{"formula": "Ga3AlPAs3", "sg": "Pmm2", "xc": "DFT-PBEsol", "mean atomic volume [Å³/atom]": 22.1}
{"formula": "triclinic PdAg2GaF6", "sg": "No. 2", "case": "neutral He_i defect, 30-atom host supercell, chemical potentials taken from the elemental phases", "xc": "DFT-PBEsol", "ΔEf [eV]": 0.70}
{"formula": "tetragonal Ca2InGaN2", "sg": "No. 99", "case": "neutral H_i defect, 24-atom host supercell, chemical potentials taken from the elemental phases", "xc": "PET-MAD-S 1.6 (machine-learned potential)", "ΔEf [eV]": -0.37}
{"formula": "triclinic CsLiCdO2", "sg": "No. 2", "xc": "DFT-PBEsol", "remark": "doubtful: it relaxed to a cell whose proportions differ from the given one's by over 8%", "S-wave velocity of the polycrystalline material [km s⁻¹]": 1.590, "θD from elastic constants [K]": 207.3}
{"formula": "monoclinic Ga4SiO8", "sg": "No. 12", "case": "(001) surface plane, 15.1 Å thick", "xc": "DFT-PBEsol", "surface energy [J/m2]": 1.46}
{"formula": "wurtzite GaP", "sg": "P63mc", "case": "V substituting for Ga, 1 in 18", "xc": "PET-OMat-S (machine-learned potential)", "substitution energy [eV]": 1.24}
{"formula": "monoclinic hafnium triselenide", "sg": "No. 11", "case": "Pb_Se defect (site 2 of 3), 1 in every 24 substituted", "xc": "DFT (r2SCAN)", "remark": "doubtful: it includes the strain energy of another functional's geometry", "substitution energy [eV]": 0.19}
{"formula": "hR24-tungsten triboride", "case": "(10-10) surface plane, 4.5 Å thick", "xc": "DFT (r2SCAN)", "density of states within about 0.2 eV of the Fermi energy [states/eV per atom]": 0.340}
{"formula": "HfIn2", "sg": "P4/mmm", "case": "neutral C interstitial, 24-atom cell, Hf-rich", "xc": "DFT (LDA)", "remark": "doubtful: it includes the strain energy of another functional's geometry", "ΔEf [eV]": -0.45}
{"formula": "hexagonal TiNiGe", "sg": "No. 189", "case": "Zn_Ni defect, doped with 16.7% zinc", "xc": "DFT (r2SCAN)", "remark": "doubtful: the average over energy may be far from the value at the Fermi level itself, and can even change the other way", "density of states within about 0.4 eV of the Fermi energy [states/eV per atom]": 0.629}
{"formula": "monoclinic AlBiS2", "sg": "No. 13", "xc": "PET-OMat-S (machine-learned potential)", "VRH shear modulus G [GPa]": 23.15, "Hill-averaged Young's modulus [GPa]": 62.48, "ν (Hill average)": 0.349, "longitudinal sound velocity vl (polycrystalline) [km s⁻¹]": 4.242, "S-wave velocity of the polycrystalline material [km s⁻¹]": 2.041, "θD from elastic constants [K]": 242.3}
{"formula": "rhombohedral Mg2HfTiO6", "sg": "No. 146", "xc": "DFT-PBEsol", "E_f [eV per atom]": -3.17}
{"formula": "hexagonal Mo2CSi", "sg": "No. 187", "case": "neutral H_i defect, 36-atom host supercell, chemical potentials taken from the elemental phases", "xc": "r²SCAN+SOC", "ΔEf [eV]": 0.26}
{"formula": "orthorhombic CsRbInBr5", "sg": "No. 47", "xc": "hybrid DFT (HSE06)", "mean atomic volume [Å³/atom]": 41.6}
{"formula": "MgZrSn", "sg": "P4/nmm", "case": "(100) surface, 10.2 Å film", "xc": "DFT (r2SCAN)", "surface energy [J/m2]": 1.32}
{"formula": "hexagonal Bi3Se3O", "sg": "No. 176", "case": "(0001) surface plane, 9.0 Å thick", "xc": "hybrid DFT (HSE06)", "calculated Eg [eV]": 0.00}
{"formula": "tetragonal Ru2AlSi", "sg": "No. 123", "case": "Pt_Ru defect, 1 in every 16 substituted", "xc": "DFT (r2SCAN)", "a [angstrom]": 2.938, "lattice parameter c [angstrom]": 5.917, "avg. dopant–NN distance (14 neighbors) [angstrom]": 2.744, "volumetric strain based on volume per atom [%]": 0.460}
{"formula": "Zn2Ge3O8", "case": "(100) film, about 10 Å thick (on the ordered crystal's own axes), with Cd for the outermost Zn", "xc": "DFT (r2SCAN)", "IP [eV]": 4.85}
{"formula": "h-tungsten(VI) oxide", "sg": "No. 191", "case": "Pt_W defect, doped with 16.7% platinum", "xc": "DFT (r2SCAN)", "total magnetic moment per cell [μ_B]": 2, "largest local spin magnetic moment μ_spin [μ_B]": 0.535}
{"formula": "Pt5S5Se3Te2", "sg": "P3m1", "xc": "SCAN+rVV10", "density of states within about 0.4 eV of the Fermi energy [states/eV per atom]": 0.245}
{"formula": "monoclinic gallium(I) tetrachloroaluminate", "sg": "No. 14", "case": "Se_Cl defect (site 2 of 4), 1 in every 16 substituted", "xc": "SCAN+rVV10", "remark": "doubtful: it includes the strain energy of another functional's geometry", "substitution energy [eV]": 2.49}
{"formula": "tetragonal MgAlFe2Ni4C2", "sg": "No. 139", "xc": "DFT (LDA)", "density of states within about 0.4 eV of the Fermi energy [states/eV per atom]": 0.581}
{"formula": "tetragonal AgSn4", "sg": "No. 125", "case": "(101) surface plane, 4.4 Å thick", "xc": "DFT (LDA)", "E_vac − EF [eV]": 4.43}
{"formula": "orthorhombic AgSn2Bi", "sg": "No. 63", "case": "(001) surface plane, 4.3 Å thick", "xc": "hybrid DFT (HSE06)", "density of states within about 0.2 eV of the Fermi energy [states/eV per atom]": 0.328}